Computed values

With HSE03, we obtain for the (100) face of Zr3FeCu [C2/m, #12] (3.9 Å slab) a near-Fermi-level density of states (DOS, window half-width ≈ 0.2 eV) of 0.867 states/eV per atom.
With BEEF-vdW, we obtain for a sheet of Ca2FeO3Br [P4/nmm] (2 layers) (remark: not the ground state) a theoretical bandgap energy of 0.00 eV.
With r²SCAN, we obtain for Ir3PtGe4 [Pm, #6] a near-Fermi-level density of states (DOS, window half-width ≈ 0.4 eV) of 0.349 states/eV per atom.
Calculations on Ag4Cu [R-3m, #166] with r²SCAN yield a near-Fermi-level density of states (DOS, window half-width ≈ 0.2 eV) of 0.268 states/eV per atom.
Calculations on HfTa2Se6 [C2/m, #12] with optB88-vdW yield a theoretical bandgap energy of 0.00 eV.
Calculations on oxygen on the sulfur site (5-fold site) in Na2GeS3 [P21/c, #14] (substituted fraction x = 1/12) with HSE yield a length of lattice vector a of 6.805 Å, a cell parameter along the b axis of 15.23 Å, a c of 5.830 Å, an avg. dopant–NN distance of 1.723 Å and a per-atom volume change ΔV/V_0 of -3.258 %.
Calculations on Y6BiSb2O6 [Fmmm] with r²SCAN yield an average volume per atom of 19.8 A^3/atom.
With PET-OMAD-S (machine-learned potential), we obtain for a neutral antimony vacancy defect in Mg3Pd4Sb [R-3m, #166] (32-atom supercell, elemental reference states) an E_f of 2.24 eV.
Calculations on Sr9LaPd4In2 [P1] (close pair) with r²SCAN+SOC yield a near-Fermi-level density of states (DOS, window half-width ≈ 0.4 eV) of 0.591 states/eV per atom.
With HSE03, we obtain for LaNi2SbN [Cmcm, #63] an average volume per atom of 16.1 A^3/atom.
Calculations on zirconium on the uranium site in UReB3 [P63/mmc, #194] (substituted fraction x = 1/12) with r²SCAN yield a length of lattice vector a of 5.057 Å, a c of 5.088 Å, a mean dopant-site bond length (CN = 12) of 2.639 Å and a per-atom volume change ΔV/V_0 of -0.338 %.
Calculations on Ce substituting for Mo in Mo3Ir [Pm-3n] (1 in 24) with r²SCAN yield a near-Fermi-level density of states (DOS, window half-width ≈ 0.4 eV) of 1.023 states/eV per atom.